intermetallic VPd2Cu [No. 47] by r²SCAN => maximum local magnetic moment 1.70 μB, saturation magnetisation μ_0M_s 0.00 T, magnitude of the spin polarisation P at the Fermi energy 0.00 %, energy advantage of parallel spin alignment over the best alternative arrangement -77 meV per magnetic atom
SrBiVO5 (strontium bismuth vanadium oxide) [No. 1] by r2SCAN+rVV10 => magnetic moment per atom 0.00 μB/atom
LaMnCoSi2 (lanthanum manganese cobalt silicide) [No. 129], (104) slab by r²SCAN => surface energy 1.40 J/m2
Y2Co2Se5 [C2/m] by r2SCAN+rVV10 => V/N 21.6 Å^3/atom